First-principles data

amorphous In-Ga oxide (In:Ga = 2:1), O atom (bonded to 3 In and 1 Ga; 3.59 Å from the defect) at an O vacancy with one H 4.4 Å away (charge +1; as H on metal; the missing O was bonded to 1 In and 2 Ga; the metals nearest to the vacant site are Ga at 2.1 Å, Ga at 2.5 Å, In at 2.7 Å, In at 3.1 Å and Ga at 3.2 Å) / LAK on r2SCAN geometries (remark: such values missed their lab check; a learned potential made the glass) / ¹⁷O C_Q: -1.83 MHz
Pca2₁ ZrO2 with an uncompensated oxygen-vacancy concentration of 3.12% of the O sublattice, epitaxially constrained to the polar phase's +2% biaxially strained (001) plane, in its own most stable orientation, Zr32O62 cell / r2SCAN+rVV10 / effective CN of Zr: 6.4 / average bond distance of Zr to its bonded neighbors: 2.153 Å / effective CN of O: 3.3 / average bond distance of O to its bonded neighbors: 2.153 Å
gaseous CuO(acac), acac: acetylacetonate / ωB97M-V//ωB97X-D3(BJ) (remark: the singlet is spin-contaminated, so the true gap may be twice this) / ΔE(triplet → singlet): 20.7 kJ mol⁻¹
fluorinated monoclinic HfO2(-111), with 18.3 F per nm², surface Hf atom (bonded to 5 F and 3 O; 2.1 Å below the adsorbate-free surface's top heavy atom; one of 2 alike) beside intact adsorbed TiCl4, coverage 0.76 per nm² / PBEsol ΔSCF on r2SCAN+rVV10 geometries (remark: its lab check passed, but had no case like this; the surface is metastable, as it has a lower form; partly dissociated, with a bond stretched by over 18%; a bond of the surface opens; less sure for a transition metal in a compound) / Hf 4f7/2 BE shift from the substrate signal: 0.44 eV
lithium interstitial in amorphous Ta39Al14N47, initially placed in the largest voids and relaxed, averaged over sites / r²SCAN (remark: a learned potential made the glass) / net Bader charge on Li in the relaxed resting position: 0.87 e / Bader volume of Li at rest: 3.0 Å^3 / magnetic moment of Li at rest: 0 μB / shortest interatomic distance from Li after relaxation: 1.98 Å
pristine Ir(111), Cl atom (bonded to In) of intact adsorbed InCl3, surface concentration Γ = 0.98 nm⁻² / r2SCAN+rVV10 (remark: at best metastable, as a reacted form is lower) / bonded Cl–In distance: 2.31 Å / vertical position with respect to the top non-H surface atom prior to adsorption: 4.7 Å
amorphous phase of In-Ga-Zn-O with 1:3:6 cation stoichiometry, O atom (bonded to 1 In and 2 Zn at 1.93 to 2.00 Å), sample 8, generated by quenching, no defect introduced / HSE06 on r2SCAN geometries (remark: such values missed their lab check; a learned potential made the glass) / ¹⁷O C_Q: 5.11 MHz
binding of the H3SiO4⁻ anion to [Sc(H3SiO4)(H2O)5]²⁺ yielding [Sc(H3SiO4)2(H2O)4]⁺ + H2O in water, ligand, in any protonation state: silicate / ωB97M-V/C-PCM//B3LYP-D4 with no outer waters (remark: the same calculation in ωB97M-V/SMD missed its lab check) / log K for binding at 25 °C: 22.0